interstitial hydrogen near the interface between amorphous ZrO<sub>2</sub> and the underlying amorphous Al<sub>2</sub>O<sub>3</sub> (1.9 Å into the amorphous ZrO2 from interface 2, bonded to 1 O at charge +1, bonded to 2 Zr at charge -1) was studied in TASK (remark: one site in one model; a metastable level in HSE06; the glass itself may hold the carrier; the H stays a proton, with its electrons on the stack's own atoms; the same calculation in HSE06 missed its lab check), where its transition level above valence band of amorphous ZrO2 (+1/0) equals 3.90 eV.